[LAK] Pb₅C₄Ge (R3m, No. 160): average DOS within approximately ±0.2 eV of the Fermi level = 0.172 states/eV per atom